Sc2Ru4BCSi2 [Amm2]
functional: HSE06
calculated electronic band gap: 0.00 eV

IrMgNbZn [F$\bar{4}$3m]
functional: SevenNet-0 (machine-learned potential)
polycrystalline longitudinal elastic wave velocity v$_{l}$: 4.257 km/s
speed of sound (shear waves, polycrystal): 1.425 km/s
elastic Debye temperature θ$_{D}$: 190.8 K

In$_{2}$N$_{6}$Sc$_{3}$Y [P3m1], ε$_{biax}$ = +3% in the (10$\bar{1}$0) plane
functional: PET-OMat-S (machine-learned potential)
remark: without LO-TO splitting
highest optical phonon frequency at Γ: 577 cm⁻¹

AuSbSr [P$\bar{6}$m2], uniaxial strain ε = -0.8% along [11$\bar{2}$0]
functional: MACE-MPA-0 (machine-learned potential)
remark: without LO-TO splitting
highest optical phonon frequency at Γ: 147 cm⁻¹

CaMgSe$_{3}$Sr [C2/c]
functional: PBEsol
E$_{form}$: -1.74 eV atom⁻¹

tetragonal Si$_{2}$Y, uniaxial strain ε = -3% along [100]
functional: PBEsol
N(E) within ~0.2 eV of E$_{F}$: 0.378 states/eV per atom
uniaxial stress (tension positive): -2.666 GPa

Cs$_{2}$O$_{5}$P$_{2}$S [Imm2]
functional: HSE06
cell volume per atom: 25.2 Å³ per atom

AgAlS2 [P3m1]
functional: RPA@r²SCAN
E$_{form}$: -0.97 eV atom⁻¹

Cd6S3Se2Te [R3m]
functional: PET-OMat-S (machine-learned potential)
remark: without LO-TO splitting
highest optical phonon frequency at Γ: 274 cm⁻¹

MgMn$_{2}$O$_{7}$Zn$_{4}$ [R3m]
functional: HSE06
remark: not the ground state
highest spin magnetic moment among all atomic sites: 4.237 μB

AgAuNi$_{4}$Pd$_{2}$Sn$_{4}$ [Immm]
functional: r2SCAN
E$_{form}$: -0.12 eV atom⁻¹

Al$_{2}$Pt$_{4}$YZr [P$\bar{6}$m2]
functional: PET-OMat-S (machine-learned potential)
E$_{form}$: -1.16 eV atom⁻¹